Calculated properties

Q: What does DD-PBE0 on HSE06 geometries give for an interstitial N atom in HfZrO4 (Pc, no. 7) (polar orthorhombic phase, Hf and Zr in alternate (001) planes, charge 0, spin 1/2, about C1 symmetry, nucleus: Zr with 7 O at 2.03 to 2.27 Å, 4.58 Å from the atom with the most spin) (remark: the isotropic part is numerically unsure by about 3 MHz; the isotropic part lacks core polarization)?
A: The isotropic hyperfine parameter a for zirconium-91 is -5.66 MHz.

Task: estimate the DD-PBE0 on HSE06 geometries result for a complex of an interstitial H atom and an interstitial H atom in monoclinic ZrO2 (charge -1, spin 1/2, about C1 symmetry, nucleus: Zr with 7 O at 2.08 to 2.26 Å, 3.24 Å from the atom with the most spin) (remark: hardly checked against measurements for such a metal; this charge is never the stable one; much of the isotropic part may be the PAW potential's error; the isotropic part is numerically unsure by about 3 MHz; the orbital term is left out, and may be large; the isotropic part lacks core polarization).
Answer: isotropic hyperfine parameter a for zirconium-91 27.1 MHz